Simulation summary

Task: estimate the r²SCAN result for an O atom (bonded to 2 In, 1 Ga and 1 Zn at 1.89 to 2.26 Å) in amorphous InGaZnO4 of low density (5.53 g/cm³) (defect-free, quenched sample 8) (remark: such values missed their lab check; a learned potential made the glass; the sign means little, as η is near 1).
Answer: C_Q (e²qQ/h) of ¹⁷O 2.80 MHz and asymmetry parameter of the nuclear quadrupole interaction 0.91